Simulation summary

Crystal	Case	Method	Remark	net Bader charge of the tantalum atom in the ground state [e]	Bader atomic charge q(Ta) in the core-hole final state, hole charge counted [e]
clean, distorted cubic TaN(100) surface	surface Ta atom (bonded to 5 N, and to Sn of the adsorbate; 0.7 Å below the adsorbate-free surface's top heavy atom) beside reacted Sn(NMe2)4 (split into C6H18N3Sn (on Ta) and C2H6N (on Ta)), θ = 0.65 nm⁻²	r2SCAN on r2SCAN+rVV10 geometries	the thin slab distorts; the surface is metastable, as it has a lower form; other products may be lower	1.74	1.23